At the AM05 level, a neutral missing molybdenum atom (next to 2 Mo, 2 Nb and 4 Ti) in Mo5NbTi2 in I4/mmm (32-site supercell) shows an electronic DOS in a window of about ±0.4 eV centered on the Fermi energy of 1.040 states/eV per atom.
At the GGA-PBEsol level, Sn3Ge4 in C2/m (remark: without LO-TO splitting) shows a maximum zone-center phonon frequency (no LO-TO splitting) of 255 1/cm.
At the SevenNet-0 (machine-learned potential) level, KNaTaNbO6 in Pmmm shows an E_f of -2.6 eV per atom.
According to HSE06+D3(BJ), a substitutional silicon impurity at the nitrogen site in VNCl4 in P-1 (substituted fraction x = 1/6) has a calculated largest Eg near the Fermi energy of 2.180 eV, a calculated HOMO-LUMO gap of 2.180 eV and a net spin magnetic moment per cell of 3 Bohr magnetons.
According to HSE06, the (110) surface of MgZr3Pt2PdAl2 in Amm2 (3.5 Å film) has a calculated energy gap of 0.2 eV.
According to HSE06, a neutral missing nitrogen atom in Zr2HfN in Immm (36-site supercell) has an electronic DOS in a window of about ±0.4 eV centered on the Fermi energy of 0.454 states/eV per atom.
According to MACE-MPA-0 (machine-learned potential), a neutral Cu vacancy (site 2 of 2) in Cu6ZnGa in P-6m2 (24-atom cell, from the pure elements) has a defect formation enthalpy ΔHf of 0.8 eV.
At the rev-vdW-DF2 level, Mo4Se2STe5 in Cm shows an E_mix (ref. Mo4S3Te5 and Mo4Se3Te5, both Cm) of 1.895 meV/atom and a harmonic mean of the directional hole effective masses of 1.520 mₑ.
According to HSE06@PBE, the (0 1 0) face of ordered Ga0.8Al0.2As in Cm (6.0 Å thick) has a valence band maximum below the vacuum level of 5.5 eV.
At the HSE06 level, the (10-10) face of Sn4CuAuNi2 in P-3m1 (7.0 Å thick) shows an electronic DOS in a window of about ±0.2 eV centered on the Fermi energy of 0.483 states/eV per atom.
At the r²SCAN+rVV10 level, the (0 0 1) face of Pd2Co in I4/mmm (11.1 Å thick) (remark: doubtful: it includes the strain energy of another functional's geometry) shows a γ_surf of 1.8 J/m^2.
According to r²SCAN, Sc3O in R-3c has an E_f of -1.6 eV per atom.
According to WC, Rh2PbSnBa2Ge4 in Amm2 has an E_f of -0.6 eV per atom.
At the r²SCAN level, Co6PdFe2 in C2/m shows an E_f of 0.0 eV per atom.
According to SOGGA11, Pt2ScPrGe2 in C2/m has an electronic DOS in a window of about ±0.4 eV centered on the Fermi energy of 1.110 states/eV per atom, a spin polarization around the Fermi energy of 63.72 % and a highest spin magnetic moment among all atomic sites of 1.878 Bohr magnetons.
According to r²SCAN, a substitutional sulfur impurity at the selenium site in Tl2Pd3Se2 in R-3m (substituted fraction x = 1/8) has a substitution energy of -0.1 eV.
At the r²SCAN+SOC level, Ge substituting for Sn in ScPt9Sn2 in P4/mmm (1 in 4) shows an electronic DOS in a window of about ±0.4 eV centered on the Fermi energy of 0.425 states/eV per atom.
According to GGA-PBEsol, the (100) surface of Li2AcBS4 in I-42m (12.6 Å film) has an EA of 4.1 eV.
At the r²SCAN+SOC level, a substitutional lead impurity at the gallium site in ordered Zr2Ga0.5Al0.5 in P4/mcc (substituted fraction x = 1/4) shows an electronic DOS in a window of about ±0.4 eV centered on the Fermi energy of 0.961 states/eV per atom.
At the LDA level, a neutral copper-on-carbon antisite defect (site 1 of 3) in CuN3C3H4Cl in P-1 (24-site supercell) shows a calculated largest Eg near the Fermi energy of 1.654 eV and a calculated HOMO-LUMO gap of 0.151 eV.
According to HSE06, the (10-10) face of Bi2CeLi3 in P-3m1 (12.1 Å thick) has a valence band maximum below the vacuum level of 3.9 eV.
According to HSE06, a neutral tellurium-on-sulfur antisite defect (site 3 of 3) in Hg3Cd3S5Te in Cm (vs. pure elements, 36 atoms/cell) (remark: doubtful: it includes the strain energy of another functional's geometry) has a defect formation enthalpy ΔHf of 0.5 eV.
According to r²SCAN, the (010) surface of Ga2Ge2O7 in P21/c (14.6 Å film) has a γ_surf of 1.1 J/m^2.
At the HSE06 level, CrCdF6 in R-3 shows a calculated HOMO-LUMO gap of 3.146 eV and a highest spin magnetic moment among all atomic sites of 1.745 Bohr magnetons.
According to GGA-PBEsol, the (1 1 0) face of Pd4P in I41/a (5.4 Å thick) has an electronic DOS in a window of about ±0.2 eV centered on the Fermi energy of 0.467 states/eV per atom.
According to AM05, a substitutional germanium impurity at the gallium site (site 2 of 3) in AlGa4Au3Ca2 in C222 (substituted fraction x = 1/12) has an electronic DOS in a window of about ±0.4 eV centered on the Fermi energy of 0.389 states/eV per atom.
According to GGA-PBEsol, a (11-20) surface slab of GdB2 (thickness ~8 Å, Y replacing the outermost Gd atoms) has a calculated energy gap of 0.0 eV.
According to r²SCAN+rVV10, Ga substituting for Sn in SnSb2Te4 in R-3m (1 in 4) has a calculated largest Eg near the Fermi energy of 0.263 eV and a calculated HOMO-LUMO gap of 0.000 eV.
At the WC level, the (100) surface of TlGaSe2 in I4/mcm (11.9 Å film) shows an EA of 4.9 eV.
At the r²SCAN-L level, L1₂-ordered AgPt3 shows an electronic DOS in a window of about ±0.4 eV centered on the Fermi energy of 0.854 states/eV per atom.
At the r²SCAN level, ordered Zr2Al0.25In0.75 in Imm2 shows a shear sound speed (polycrystalline) of 2.724 km s⁻¹ and a Debye temperature from elastic constants of 323.2 K.
According to HISS, CdAg2GeTe4 in I-42m has a calculated largest Eg near the Fermi energy of 0.927 eV and a calculated HOMO-LUMO gap of 0.927 eV.